[r2SCAN+D3(BJ)] C6H6In2I2Se4 in P-1, at 1 GPa (remark: doubtful): hole effective mass mh* harmonically averaged over directions = 3.379 m₀
[r2SCAN+rVV10] C18H12N4 in P-1, at p = 1.5 GPa (remark: doubtful): hole effective mass mh* harmonically averaged over directions = 0.557 m₀
[HLE17] C20H16Cl4Cu4As4 in P-1 (remark: doubtful): hole effective mass mh* harmonically averaged over directions = 5.233 m₀
[rev-vdW-DF2] HfZrPdS6 in P1, ε_biax = +2% in the (010) plane (remark: doubtful: it relaxed to a cell whose proportions differ from the given one's by over 8%): hole effective mass mh* harmonically averaged over directions = 0.642 m₀, energy relative to the unstrained structure = 5.515 meV atom⁻¹, mean biaxial stress (tension positive) = 1.902 GPa
[DFT-PBEsol] Na2TlBr3 in Immm: hole effective mass mh* harmonically averaged over directions = 0.640 m₀, Voigt–Reuss–Hill shear modulus = 9.33 GPa, Young's modulus E in the Hill approximation = 24.34 GPa, Hill-averaged Poisson ratio = 0.305, longitudinal wave velocity of the polycrystalline aggregate = 2.689 km s⁻¹
[mTASK] disilicon hexabromide in R-3, at the lattice parameters of SiI3 (remark: doubtful): hole effective mass mh* harmonically averaged over directions = 3.353 m₀
[DFT-HSE06] CsRbH2Cl4 in I422, at p = 1 GPa (remark: doubtful): hole effective mass mh* harmonically averaged over directions = 1.474 m₀
[r2SCAN+D3(BJ)-ATM] C18H10Cl2 in P-1, at p = 2 GPa: hole effective mass mh* harmonically averaged over directions = 2.326 m₀